Task: estimate the HSE06 result for Au on Ge's site in rutile GeO2 (P42/mnm) (in its lowest form at each charge) (remark: not checked against measurements).
Answer: lowest principal value of the elastic dipole tensor for q = +1, EF = E_VBM (positive = expansive) 5.7 eV, middle eigenvalue of the elastic dipole tensor, charge state +1, EF at the valence band maximum (positive for lattice expansion) 9.1 eV and elastic dipole tensor, max. principal value (q = +1, EF at VBM, > 0 for expansion) 14.2 eV

Q: What does r2SCAN give for the Ti_Ga–Be_Ga center in β-gallia (C2/m) (most stable geometry for each charge state) (remark: not checked against measurements)?
A: The lowest principal elastic dipole moment at charge 0 (positive sign: defect expands the lattice) is -9.0 eV, the intermediate principal elastic dipole component, charge 0 (sign convention: positive = expansive) is -7.1 eV and the elastic dipole tensor, max. principal value (q = 0, > 0 for expansion) is -5.9 eV.

Task: estimate the HSE06 result for the V_Ga–Sc_Ga center in gallium(III) phosphide (GaP) (in the lowest-energy configuration along its migration path) (remark: a rival form or path lies close; not checked against measurements).
Answer: lowest principal value of the elastic dipole tensor for q = -3, EF = E_VBM (positive = expansive) -2.5 eV, middle eigenvalue of the elastic dipole tensor, charge state -3, EF at the valence band maximum (positive for lattice expansion) 0.1 eV and elastic dipole tensor, max. principal value (q = -3, EF at VBM, > 0 for expansion) 0.3 eV

Q: What does r2SCAN give for a He_i center in α-tantalum metal (in the lowest-energy configuration along its migration path) (remark: the same calculation in PBEsol missed its lab check)?
A: The minimum principal component of the elastic dipole tensor (positive = expansive) is 6.7 eV, the second-largest principal component of the elastic dipole tensor (positive if the defect expands the lattice) is 6.7 eV and the largest eigenvalue of the defect force-dipole tensor (positive when the defect expands the lattice) is 8.4 eV.

Q: What does HSE06 give for the Cr_i–Ga_Si center in elemental silicon (Si) (most stable geometry for each charge state)?
A: The lowest principal elastic dipole moment at charge 0 (positive sign: defect expands the lattice) is 6.6 eV, the intermediate principal elastic dipole component, charge 0 (sign convention: positive = expansive) is 6.6 eV and the elastic dipole tensor, max. principal value (q = 0, > 0 for expansion) is 7.5 eV.

Q: What does DD-r2SCAN give for Cu on Ga's site next to Ga on As's site in zinc-blende GaAs (F-43m) (in its lowest form at each charge)?
A: The lowest principal value of the elastic dipole tensor for q = -1, EF = E_VBM (positive = expansive) is -8.6 eV, the middle eigenvalue of the elastic dipole tensor, charge state -1, EF at the valence band maximum (positive for lattice expansion) is 0.3 eV and the elastic dipole tensor, max. principal value (q = -1, EF at VBM, > 0 for expansion) is 5.7 eV.

Task: estimate the HSE06 result for an O_i center in α-calcium difluoride (in the lowest-energy configuration along its migration path) (remark: a rival form or path lies close; not checked against measurements).
Answer: lowest principal elastic dipole moment at charge 0 (positive sign: defect expands the lattice) 3.3 eV, intermediate principal elastic dipole component, charge 0 (sign convention: positive = expansive) 5.7 eV and elastic dipole tensor, max. principal value (q = 0, > 0 for expansion) 5.7 eV

Task: estimate the r2SCAN result for the V_O–F_O center in magnesia (MgO) (in the lowest-energy configuration along its migration path) (remark: the pair may not be bound; not checked against measurements).
Answer: lowest principal value of the elastic dipole tensor for q = +3, EF = E_VBM (positive = expansive) 9.1 eV, middle eigenvalue of the elastic dipole tensor, charge state +3, EF at the valence band maximum (positive for lattice expansion) 12.0 eV and elastic dipole tensor, max. principal value (q = +3, EF at VBM, > 0 for expansion) 12.0 eV

Task: estimate the HSE06 result for Ge on In's site next to N on O's site in bixbyite In2O3 (Ia-3) (in its lowest form at each charge) (remark: not checked against measurements).
Answer: lowest principal elastic dipole moment at charge 0 (positive sign: defect expands the lattice) -10.7 eV, intermediate principal elastic dipole component, charge 0 (sign convention: positive = expansive) -10.3 eV and elastic dipole tensor, max. principal value (q = 0, > 0 for expansion) -7.3 eV

Task: estimate the DD-r2SCAN result for the F_i–Al_Si center in 4H-carborundum (P63mc) (most stable geometry for each charge state) (remark: the pair may not be bound; not checked against measurements).
Answer: lowest principal value of the elastic dipole tensor for q = -2, EF = E_VBM (positive = expansive) 14.7 eV, middle eigenvalue of the elastic dipole tensor, charge state -2, EF at the valence band maximum (positive for lattice expansion) 15.6 eV and elastic dipole tensor, max. principal value (q = -2, EF at VBM, > 0 for expansion) 25.2 eV

Q: What does HSE06 give for the C_Si–C_O center in α-quartz silicon dioxide (P3221) (most stable geometry for each charge state) (remark: depends on the cell's size; not checked against measurements)?
A: The lowest principal elastic dipole moment at charge 0 (positive sign: defect expands the lattice) is -14.2 eV, the intermediate principal elastic dipole component, charge 0 (sign convention: positive = expansive) is -0.5 eV and the elastic dipole tensor, max. principal value (q = 0, > 0 for expansion) is 7.4 eV.

Q: What does PBEsol give for the V_O–S_O center in zircon-type ZrSiO4 (in the lowest-energy configuration along its migration path) (remark: not checked against measurements)?
A: The lowest principal value of the elastic dipole tensor for q = +2, EF = E_VBM (positive = expansive) is 2.8 eV, the middle eigenvalue of the elastic dipole tensor, charge state +2, EF at the valence band maximum (positive for lattice expansion) is 11.2 eV and the elastic dipole tensor, max. principal value (q = +2, EF at VBM, > 0 for expansion) is 18.8 eV.

Task: estimate the r2SCAN result for Y on In's site next to a vacancy of In in zinc-blende InP (F-43m) (in the lowest form on its migration path) (remark: a rival form or path lies close; this method missed its lab check).
Answer: lowest principal value of the elastic dipole tensor for q = -3, EF = E_VBM (positive = expansive) -5.5 eV, middle eigenvalue of the elastic dipole tensor, charge state -3, EF at the valence band maximum (positive for lattice expansion) -3.7 eV and elastic dipole tensor, max. principal value (q = -3, EF at VBM, > 0 for expansion) -3.5 eV

Q: What does DD-r2SCAN give for C on O's site next to Y on Hf's site in monoclinic HfO2 (P21/c) (in its lowest form at each charge) (remark: the supercell may bias an open shell's anisotropy; not checked against measurements)?
A: The lowest principal elastic dipole moment at charge 0 (positive sign: defect expands the lattice) is 6.5 eV, the intermediate principal elastic dipole component, charge 0 (sign convention: positive = expansive) is 13.8 eV and the elastic dipole tensor, max. principal value (q = 0, > 0 for expansion) is 21.7 eV.

Q: What does HSE06 give for the Mn_Ga–Be_Ga center in gallium(III) nitride (GaN) (most stable geometry for each charge state) (remark: not checked against measurements)?
A: The lowest principal value of the elastic dipole tensor for q = +1, EF = E_VBM (positive = expansive) is -10.7 eV, the middle eigenvalue of the elastic dipole tensor, charge state +1, EF at the valence band maximum (positive for lattice expansion) is -9.8 eV and the elastic dipole tensor, max. principal value (q = +1, EF at VBM, > 0 for expansion) is -6.0 eV.

Q: What does DD-r2SCAN give for the Y_Zr–Al_Zr center in ordered Hf0.5Zr0.5O2 (Pc) (chemically ordered alloy, most stable configuration at every charge state) (remark: not checked against measurements)?
A: The lowest principal elastic dipole moment at charge 0 (positive sign: defect expands the lattice) is 3.5 eV, the intermediate principal elastic dipole component, charge 0 (sign convention: positive = expansive) is 5.9 eV and the elastic dipole tensor, max. principal value (q = 0, > 0 for expansion) is 15.0 eV.

Task: estimate the DD-r2SCAN result for the Si_B–C_N center in boron nitride (BN) (F-43m) (most stable geometry for each charge state) (remark: not checked against measurements).
Answer: lowest principal value of the elastic dipole tensor for q = +1, EF = E_VBM (positive = expansive) 16.1 eV, middle eigenvalue of the elastic dipole tensor, charge state +1, EF at the valence band maximum (positive for lattice expansion) 23.9 eV and elastic dipole tensor, max. principal value (q = +1, EF at VBM, > 0 for expansion) 23.9 eV

Task: estimate the r2SCAN result for the C_i–Si_C center in diamond (carbon) (most stable geometry for each charge state).
Answer: lowest principal elastic dipole moment at charge 0 (positive sign: defect expands the lattice) 36.4 eV, intermediate principal elastic dipole component, charge 0 (sign convention: positive = expansive) 41.7 eV and elastic dipole tensor, max. principal value (q = 0, > 0 for expansion) 87.3 eV

Task: estimate the r2SCAN result for the S_N–Hf_Al center in aluminium nitride (AlN) (most stable geometry for each charge state) (remark: the pair may not be bound; not checked against measurements).
Answer: lowest principal value of the elastic dipole tensor for q = +2, EF = E_VBM (positive = expansive) 25.2 eV, middle eigenvalue of the elastic dipole tensor, charge state +2, EF at the valence band maximum (positive for lattice expansion) 25.2 eV and elastic dipole tensor, max. principal value (q = +2, EF at VBM, > 0 for expansion) 30.4 eV

Task: estimate the DD-r2SCAN result for Zn on Al's site next to interstitial Cu in alpha-Al2O3 (R-3c) (in its lowest form at each charge) (remark: the supercell may bias an open shell's anisotropy; not checked against measurements).
Answer: lowest principal value of the elastic dipole tensor for q = +1, EF = E_VBM (positive = expansive) 14.7 eV, middle eigenvalue of the elastic dipole tensor, charge state +1, EF at the valence band maximum (positive for lattice expansion) 18.9 eV and elastic dipole tensor, max. principal value (q = +1, EF at VBM, > 0 for expansion) 40.7 eV

Q: What does PBEsol give for a La_i center in anatase titania (in the lowest-energy configuration along its migration path) (remark: a rival form or path lies close; not checked against measurements)?
A: The lowest principal value of the elastic dipole tensor for q = +3, EF = E_VBM (positive = expansive) is 37.1 eV, the middle eigenvalue of the elastic dipole tensor, charge state +3, EF at the valence band maximum (positive for lattice expansion) is 50.9 eV and the elastic dipole tensor, max. principal value (q = +3, EF at VBM, > 0 for expansion) is 52.0 eV.

Task: estimate the PBEsol result for the V_N–C_N center in theta-tantalum mononitride (P-6m2) (in the lowest-energy configuration along its migration path) (remark: a rival form or path lies close; a doubtful electronic state; not checked against measurements).
Answer: minimum principal component of the elastic dipole tensor (positive = expansive) -0.2 eV, second-largest principal component of the elastic dipole tensor (positive if the defect expands the lattice) 1.4 eV and largest eigenvalue of the defect force-dipole tensor (positive when the defect expands the lattice) 5.0 eV

Q: What does DD-r2SCAN give for Sc on Zn's site in wurtzite ZnO (P63mc) (in its lowest form at each charge) (remark: not checked against measurements)?
A: The lowest principal value of the elastic dipole tensor for q = +1, EF = E_VBM (positive = expansive) is 4.2 eV, the middle eigenvalue of the elastic dipole tensor, charge state +1, EF at the valence band maximum (positive for lattice expansion) is 7.0 eV and the elastic dipole tensor, max. principal value (q = +1, EF at VBM, > 0 for expansion) is 7.0 eV.

Task: estimate the HSE06 result for the V_O–Cl_O center in wurtzite beryllia (in the lowest-energy configuration along its migration path) (remark: the pair may not be bound; a rival form or path lies close; not checked against measurements).
Answer: lowest principal value of the elastic dipole tensor for q = +3, EF = E_VBM (positive = expansive) 20.7 eV, middle eigenvalue of the elastic dipole tensor, charge state +3, EF at the valence band maximum (positive for lattice expansion) 21.1 eV and elastic dipole tensor, max. principal value (q = +3, EF at VBM, > 0 for expansion) 35.7 eV